DFT results

When AlB2-type YbSi2 (11-21) on top of tetragonal Ga2AsP (100) [zincblende (110)], lattice match 2 is calculated with r²SCAN+rVV10, the shortest distance across the interface is 2.30 Å and the dipole potential step across the interface is 0.146 eV. We ran r²SCAN+rVV10 on orthorhombic LaGaO3 (100) on top of tetragonal BaO2 (001) and found that its separation work is 0.793 J/m^2, its shortest distance across the interface is 2.44 Å and its dipole potential step across the interface is 1.05 eV.